{"compound": "NaBaBi", "space_group": "P-62m", "method": "DFT (PBE)", "density [g/cm^3]": 5.43, "cohesion energy [eV atom⁻¹]": 2.62}
{"compound": "antifluorite rubidium sulfide", "measured": "density = 2.912 g/cm³ (given as specific gravity), cohesive energy = 191.1 kcal/mol (experimental atomization energy per formula unit)", "method": "r2SCAN meta-GGA", "density [g/cm^3]": 2.87, "cohesion energy [eV atom⁻¹]": 2.70}
{"compound": "CsAg", "space_group": "P42/nnm", "method": "DFT (PBE)", "density [g/cm^3]": 3.15, "formation energy ΔEcp relative to the most competing phases [meV atom⁻¹]": 184, "cohesion energy [eV atom⁻¹]": 1.44, "electronic density of states at the Fermi level N(EF) [per eV per atom]": 0.09}
{"compound": "EuTe", "space_group": "F-43m", "measured": "EuTe (phase not stated): density = 6.48 g/cm³ (298 K, cubic crystals)", "method": "r2SCAN+rVV10", "density [g/cm^3]": 4.80, "formation energy ΔEcp relative to the most competing phases [meV atom⁻¹]": 426, "cohesion energy [eV atom⁻¹]": 4.00}
{"compound": "Cs2Cu2TiTe4", "space_group": "P42/mcm", "method": "DFT (PBE)", "density [g/cm^3]": 5.21, "cohesion energy [eV atom⁻¹]": 3.33}
{"compound": "orthorhombic Rb2NaOsO6", "space_group": "Imm2, No. 44", "method": "r2SCAN meta-GGA", "density [g/cm^3]": 5.18, "formation energy ΔEcp relative to the most competing phases [meV atom⁻¹]": -4, "cohesion energy [eV atom⁻¹]": 4.19}
{"compound": "trigonal BaZn2P2", "space_group": "P-3m1, No. 164", "method": "r2SCAN+rVV10", "density [g/cm^3]": 5.03, "formation energy ΔEcp relative to the most competing phases [meV atom⁻¹]": 50, "cohesion energy [eV atom⁻¹]": 3.34}
{"compound": "monoclinic MgHAsO4", "space_group": "P21/c, No. 14", "method": "r2SCAN+D3", "density [g/cm^3]": 4.69, "formation energy ΔEcp relative to the most competing phases [meV atom⁻¹]": 80}
{"compound": "triclinic Gd3NCl6", "space_group": "P-1, No. 2", "method": "r2SCAN+rVV10", "density [g/cm^3]": 4.67, "formation energy ΔEcp relative to the most competing phases [meV atom⁻¹]": 26, "cohesion energy [eV atom⁻¹]": 5.10}
{"compound": "orthorhombic SnBr2 (tin(II) bromide)", "space_group": "Pmn21, No. 31", "measured": "SnBr2 (Pnma): density = 4.923 g/cm³, cohesive energy = 2.71 eV per atom (heats of formation)", "method": "r2SCAN+rVV10", "density [g/cm^3]": 4.56, "formation energy ΔEcp relative to the most competing phases [meV atom⁻¹]": 47, "cohesion energy [eV atom⁻¹]": 2.93}
{"compound": "triclinic Mn2FeMoO6", "space_group": "P1, No. 1", "method": "r2SCAN+U", "density [g/cm^3]": 5.38, "formation energy ΔEcp relative to the most competing phases [meV atom⁻¹]": 68}
{"compound": "RbPtP", "space_group": "P-6m2", "method": "r2SCAN+rVV10", "density [g/cm^3]": 6.88, "formation energy ΔEcp relative to the most competing phases [meV atom⁻¹]": 130, "cohesion energy [eV atom⁻¹]": 4.06, "electronic density of states at the Fermi level N(EF) [per eV per atom]": 0.78}
{"compound": "tetragonal RbCrTe", "space_group": "P4/nmm, No. 129", "method": "r2SCAN+rVV10", "density [g/cm^3]": 4.74, "formation energy ΔEcp relative to the most competing phases [meV atom⁻¹]": 149, "cohesion energy [eV atom⁻¹]": 2.96}
{"compound": "orthorhombic Pd2ZnP", "space_group": "Pmn21, No. 31", "method": "r2SCAN meta-GGA", "density [g/cm^3]": 8.65, "formation energy ΔEcp relative to the most competing phases [meV atom⁻¹]": 128, "cohesion energy [eV atom⁻¹]": 3.69, "electronic density of states at the Fermi level N(EF) [per eV per atom]": 0.30}
{"compound": "monoclinic NaMn2FeO6", "space_group": "Cm, No. 8", "method": "DFT (PBE)", "density [g/cm^3]": 4.28, "formation energy ΔEcp relative to the most competing phases [meV atom⁻¹]": 23, "cohesion energy [eV atom⁻¹]": 4.85}
{"compound": "CsAuBr4", "space_group": "P21/c", "method": "r2SCAN+rVV10", "density [g/cm^3]": 5.12, "formation energy ΔEcp relative to the most competing phases [meV atom⁻¹]": -11, "cohesion energy [eV atom⁻¹]": 2.64}
{"compound": "orthorhombic TlBaInThTe5", "space_group": "Cmc21, No. 36", "method": "r2SCAN+rVV10", "density [g/cm^3]": 6.63, "formation energy ΔEcp relative to the most competing phases [meV atom⁻¹]": 38, "cohesion energy [eV atom⁻¹]": 4.03}
{"compound": "orthorhombic AgPO3 (silver metaphosphate)", "space_group": "P212121, No. 19", "method": "DFT (PBE)", "density [g/cm^3]": 3.83, "cohesion energy [eV atom⁻¹]": 4.60}
{"compound": "hexagonal RbNiO3", "space_group": "P63/mmc, No. 194", "method": "r2SCAN+U", "density [g/cm^3]": 4.24, "formation energy ΔEcp relative to the most competing phases [meV atom⁻¹]": 220, "electronic density of states at the Fermi level N(EF) [per eV per atom]": 0.83}
{"compound": "orthorhombic WSF4", "space_group": "Pca21, No. 29", "method": "r2SCAN+U+rVV10", "density [g/cm^3]": 4.67, "formation energy ΔEcp relative to the most competing phases [meV atom⁻¹]": 45}
{"compound": "rhombohedral Fe3CrO6", "space_group": "R3, No. 146", "method": "r2SCAN+U", "density [g/cm^3]": 5.22, "formation energy ΔEcp relative to the most competing phases [meV atom⁻¹]": 6}
{"compound": "orthorhombic AuP", "space_group": "Cmcm, No. 63", "method": "r2SCAN meta-GGA", "density [g/cm^3]": 8.29, "formation energy ΔEcp relative to the most competing phases [meV atom⁻¹]": 30, "cohesion energy [eV atom⁻¹]": 3.53}
{"compound": "monoclinic La2FeAlO6", "space_group": "P21/c, No. 14", "method": "r2SCAN+U", "density [g/cm^3]": 6.55, "formation energy ΔEcp relative to the most competing phases [meV atom⁻¹]": 20}
{"compound": "cubic CoSb3 (cobalt triantimonide)", "space_group": "Im-3, No. 204", "measured": "density = 7.64 g/cm³ (skutterudite, 298 K, X-ray density)", "method": "r2SCAN meta-GGA", "density [g/cm^3]": 7.59, "formation energy ΔEcp relative to the most competing phases [meV atom⁻¹]": -74, "cohesion energy [eV atom⁻¹]": 3.23}